t-HfO2:Sc (P42/nmc) with 6.25% Sc on the cation sublattice and 1.56% charge-compensating V_O on the O sublattice, clamped to the polar phase's (111) plane at +1% biaxial strain, in its own lowest orientation, one quasi-random Hf30Sc2O63 cell
functional: LDA
remark: the same calculation in r2SCAN+rVV10 missed its lab check; the tetragonal cell is distorted, and is tetragonal only on average
mean static permittivity (at fixed strain): 30.0
static permittivity normal to the film (at fixed strain, with its fourfold axis at about 55° to the film's normal): 28.8
lowest principal static permittivity (at fixed strain): 20.8
middle principal static permittivity (at fixed strain): 33.1
highest principal static permittivity (at fixed strain): 36.2

Al-doped, O-deficient anatase TiO2 (4 Al_Ti + 2 V_O in 12 f.u.), lowest arrangement found, stress-free, space group C2/c, the ideal anatase cell's axes a ≤ b, single domain at 0 K and fixed strain
functional: r2SCAN+rVV10 with PBEsol's Born charges and ε∞
remark: this method missed its lab check
mean static permittivity: 16.1
static permittivity along a: 15.4
static permittivity along b: 16.8
static permittivity along c: 16.1

polar orthorhombic Hf0.5Zr0.5O2 (space group 29) with a cation-site Te fraction of 6.25%, stress-free, one quasi-random Hf15Zr15Te2O64 cell
functional: r²SCAN
mean static permittivity (at fixed strain): 24.7
static permittivity along the long axis a (at fixed strain): 22.5
static permittivity along b (at fixed strain): 26.8
static permittivity along the polar axis c (at fixed strain): 24.7

monoclinic (P21/c) Hf0.5Zr0.5O2 with Al on 6.25% of the cation sites and compensating vacancies on 1.56% of the O sites, stress-free, one quasi-random Hf15Zr15Al2O63 cell
functional: r²SCAN
mean static permittivity (at fixed strain): 18.3
lowest principal static permittivity (at fixed strain): 15.4
middle principal static permittivity (at fixed strain): 18.8
highest principal static permittivity (at fixed strain): 20.7

Y-substituted SrTiO3 perovskite (2 Y replacing Ti, 1 O vacancy, 4-f.u. cell), lowest arrangement found, stress-free, space group Pm, pseudocubic axes a ≤ b ≤ c, single domain at 0 K and fixed strain
functional: PBEsol
remark: the same calculation in r2SCAN+rVV10 missed its lab check; omits the quantum motion that keeps real SrTiO3 non-polar
mean static permittivity: 21.6
static permittivity along a: 25.4
static permittivity along b: 22.6
static permittivity along c: 16.9

Hf0.5Zr0.5O2 (polar orthorhombic Pca2₁) doped with Gd on 12.5% of the cation sublattice and charge-balanced by vacancies on 3.12% of O sites, stress-free, one quasi-random Hf14Zr14Gd4O62 cell
functional: r²SCAN
mean static permittivity (at fixed strain): 24.8
static permittivity along the long axis a (at fixed strain): 21.1
static permittivity along b (at fixed strain): 25.1
static permittivity along the polar axis c (at fixed strain): 28.3

monoclinic (P21/c) HfO2 with Ca on 6.25% of the cation sites and compensating vacancies on 3.12% of the O sites, stress-free, one quasi-random Hf30Ca2O62 cell
functional: r²SCAN
mean static permittivity (at fixed strain): 17.3
lowest principal static permittivity (at fixed strain): 14.8
middle principal static permittivity (at fixed strain): 18.0
highest principal static permittivity (at fixed strain): 19.1

RP-type layered perovskite Ca3Hf2O7, (001) film at 0% biaxial strain, space group Cmc21, the ideal Ruddlesden-Popper cell's axes a ≤ b, single domain at 0 K and fixed strain
functional: LDA
remark: not checked against measurements
mean static permittivity: 22.0
static permittivity normal to the film: 20.6
static permittivity along a: 22.7
static permittivity along b: 22.7
static permittivity along c: 20.6

polar orthorhombic (Pca21) HfO2, (111) film at +1% biaxial strain
functional: PBEsol
remark: not checked against measurements
mean static permittivity (at fixed strain): 23.3
static permittivity normal to the film (at fixed strain): 22.4
mean optical permittivity: 5.13
static permittivity along the long axis a (at fixed strain): 20.6
static permittivity along b (at fixed strain): 25.9
static permittivity along the polar axis c (at fixed strain): 23.3

t-Hf0.5Zr0.5O2:Sr (P42/nmc) with 3.12% Sr on the cation sublattice and 1.56% charge-compensating V_O on the O sublattice, clamped to the polar phase's (111) plane at +2% biaxial strain, in its own lowest orientation, one quasi-random Zr16Hf15SrO63 cell
functional: PBEsol
remark: the same calculation in r2SCAN+rVV10 missed its lab check; the tetragonal cell is distorted, and is tetragonal only on average
mean static permittivity (at fixed strain): 44.4
static permittivity normal to the film (at fixed strain, with its fourfold axis at about 55° to the film's normal): 37.6
lowest principal static permittivity (at fixed strain): 22.5
middle principal static permittivity (at fixed strain): 50.6
highest principal static permittivity (at fixed strain): 60.2

Hf0.5Zr0.5O2 with the monoclinic P21/c structure and dual cation substitution by Sc (6.25%) and Ta (6.25%), stress-free, one quasi-random Hf14Zr14Sc2Ta2O64 cell
functional: LDA
mean static permittivity (at fixed strain): 18.8
lowest principal static permittivity (at fixed strain): 15.3
middle principal static permittivity (at fixed strain): 19.6
highest principal static permittivity (at fixed strain): 21.6

polar Pca2₁ orthorhombic Hf0.5Zr0.5O2, (101) film at +1% biaxial strain, one quasi-random Hf16Zr16O64 cell
functional: LDA
remark: not checked against measurements
mean static permittivity (at fixed strain): 23.6
static permittivity normal to the film (at fixed strain): 21.9
mean optical permittivity: 5.33
static permittivity along the long axis a (at fixed strain): 20.5
static permittivity along b (at fixed strain): 26.6
static permittivity along the polar axis c (at fixed strain): 23.8

La-doped monoclinic HfO2 (P21/c) with La on 12.5% of cation sites and charge-compensating vacancies on 3.12% of O sites, stress-free, one quasi-random Hf28La4O62 cell
functional: HSE06
mean static permittivity (at fixed strain): 18.3
lowest principal static permittivity (at fixed strain): 16.0
middle principal static permittivity (at fixed strain): 18.6
highest principal static permittivity (at fixed strain): 20.3

rutile TiO2 with 1 Al for Ti and 1 interstitial H in 8 formula units, lowest arrangement found, (110) film at -2% biaxial strain, space group P1, the ideal rutile cell's axes a ≤ b, single domain at 0 K and fixed strain
functional: r2SCAN+rVV10 with PBEsol's Born charges and ε∞
remark: this method missed its lab check; the cell is polar, so this may be a frozen ferroelectric's response; undoped rutile TiO2 comes out much too soft
mean static permittivity: 51.8
static permittivity normal to the film: 60.6
static permittivity along a: 46.3
static permittivity along b: 55.0
static permittivity along c: 54.0

tetragonal (P42/nmc) HfO2 with Y on 12.5% of the cation sites and Nb on 12.5% of the cation sites, stress-free, one quasi-random Hf24Y4Nb4O64 cell
functional: PBEsol
remark: the same calculation in r2SCAN+rVV10 missed its lab check; the tetragonal cell is distorted, and is tetragonal only on average
mean static permittivity (at fixed strain): 40.1
lowest principal static permittivity (at fixed strain): 23.6
middle principal static permittivity (at fixed strain): 43.5
highest principal static permittivity (at fixed strain): 53.2

TiO2 in the rutile structure with Y on 1 of the Ti sites and H on 1 of the interstitial sites in 8 formula units, lowest arrangement found, stress-free, space group P1, the ideal rutile cell's axes a ≤ b, single domain at 0 K and fixed strain
functional: LDA
remark: the same calculation in r2SCAN+rVV10 missed its lab check; undoped rutile TiO2 comes out much too soft
mean static permittivity: 67.3
static permittivity along a: 59.3
static permittivity along b: 66.7
static permittivity along c: 75.8